Simulation summary

Task: estimate the GGA-PBEsol result for an ordered substitutional alloy with Ge occupying 1/32 of the Si sites in Si [#227] (electrically neutral I4̄3m cell of Si₃₁Ge, tensile test along [111], fully relaxed apart from the imposed strain).
Answer: tensile stress (true) at 15% extension 19.4 GPa, tensile stress (true) at 17.5% extension 20.0 GPa, tensile stress (true) at 20% extension 20.0 GPa and tensile stress (true) at 22.5% extension 19.5 GPa

Q: What does r²SCAN give for cubic C [#227] (strained along the (110) plane normal, no lateral cell relaxation)?
A: The tensile stress (true) at 1.2% extension is 13.9 GPa, the tensile stress (true) at 3% extension is 32.7 GPa, the tensile stress (true) at 6% extension is 59.0 GPa, the tensile stress (true) at 9% extension is 79.6 GPa, the tensile stress (true) at 12% extension is 95.1 GPa and the tensile stress (true) at 15% extension is 106.1 GPa.

Q: What does RPBE give for an ordered substitutional alloy with Si occupying 1/8 of the Ga sites in GaAs [#216] (electrically neutral F4̄3m cell of Ga₇SiAs₈, tensile test along [111], fully relaxed apart from the imposed strain)?
A: The tensile stress (true) at 15% extension is 8.74 GPa and the tensile stress (true) at 17.5% extension is 8.48 GPa.

Task: estimate the GGA-PBEsol result for Ru [P63/mmc] (in tension along [10-10], other stresses relaxed).
Answer: tensile stress (true) at 1% extension 5.11 GPa, tensile stress (true) at 2.5% extension 12.2 GPa, tensile stress (true) at 5% extension 22.5 GPa, tensile stress (true) at 7.5% extension 30.6 GPa, tensile stress (true) at 10% extension 36.6 GPa and tensile stress (true) at 12.5% extension 40.7 GPa

Q: What does GGA-PBEsol give for orthorhombic NiSi [#62] (MnP-type phase, cell edges b < a < c, stretched along [101] with zero transverse and shear stresses) (remark: not well converged with the k-mesh, so an early peak may not be real; past the peak, where the crystal may have given way)?
A: The tensile stress (true) at 4.1% extension is 4.73 GPa.

Q: What does RPBE give for an ordered alloy with Sc on 1 of 2 Al sites in AlN [P63mc] (wurtzite structure, neutral AlScN2 cell of symmetry P3m1, Sc fills whole (0001) planes, in tension along [0001], other stresses relaxed)?
A: The tensile stress (true) at 1% extension is 1.33 GPa, the tensile stress (true) at 2.5% extension is 3.62 GPa, the tensile stress (true) at 5% extension is 7.96 GPa, the tensile stress (true) at 7.5% extension is 12.6 GPa, the tensile stress (true) at 10% extension is 17.2 GPa and the tensile stress (true) at 12.5% extension is 21.1 GPa.

Q: What does r²SCAN give for cubic Al [#225] (pulled along [111] under a steady isostatic pressure of 4 GPa, otherwise free to deform, stress and strain zeroed after pressurization) (remark: past the first instability in r2SCAN)?
A: The tensile stress (true) at 17.5% extension is 15.0 GPa, the tensile stress (true) at 20% extension is 15.6 GPa, the tensile stress (true) at 22.5% extension is 16.0 GPa, the tensile stress (true) at 25% extension is 16.1 GPa, the tensile stress (true) at 27.5% extension is 16.1 GPa and the tensile stress (true) at 30% extension is 16.0 GPa.

Task: estimate the r²SCAN result for hexagonal GaN [#186] (WZ structure, constant hydrostatic P = 8 GPa, tension ∥ [21̄1̄0], other σij relaxed, σ and ε referenced to the hydrostatic state at P).
Answer: tensile stress (true) at 15% extension 33.8 GPa, tensile stress (true) at 17.5% extension 36.7 GPa, tensile stress (true) at 20% extension 38.6 GPa, tensile stress (true) at 22.5% extension 39.1 GPa and tensile stress (true) at 23.8% extension 38.3 GPa

Q: What does GGA-PBEsol give for cubic SiC [#216] (tensile axis ∥ [110], all other σij = 0)?
A: The tensile stress (true) at 30% extension is 53.3 GPa, the tensile stress (true) at 32.5% extension is 53.2 GPa and the tensile stress (true) at 35% extension is 52.4 GPa.

Q: What does RPBE give for TaN [P-6m2] (WC-type structure, under a constant hydrostatic pressure of 4 GPa, in tension along [0001], other stresses relaxed, stress and strain counted from the hydrostatic state)?
A: The tensile stress (true) at 1% extension is 7.34 GPa, the tensile stress (true) at 2.5% extension is 17.7 GPa, the tensile stress (true) at 5% extension is 33.5 GPa, the tensile stress (true) at 7.5% extension is 47.5 GPa, the tensile stress (true) at 10% extension is 60.0 GPa and the tensile stress (true) at 12.5% extension is 70.9 GPa.

Q: What does GGA-PBEsol give for monoclinic HfO₂ [#14] (monoclinic baddeleyite phase, a < b < c, β = 100°, strained along the (010) normal, all other strain components zero)?
A: The tensile stress (true) at 1.2% extension is 5.01 GPa, the tensile stress (true) at 3% extension is 11.9 GPa, the tensile stress (true) at 6% extension is 20.9 GPa, the tensile stress (true) at 7.5% extension is 23.5 GPa, the tensile stress (true) at 8.2% extension is 24.2 GPa and the tensile stress (true) at 9% extension is 24.1 GPa.

Task: estimate the r²SCAN result for InP [F-43m] (in uniaxial strain normal to (100), lateral lattice held).
Answer: tensile stress (true) at 18% extension 13.9 GPa, tensile stress (true) at 21% extension 15.4 GPa, tensile stress (true) at 24% extension 16.7 GPa, tensile stress (true) at 27% extension 17.8 GPa, tensile stress (true) at 30% extension 18.6 GPa and tensile stress (true) at 33% extension 19.1 GPa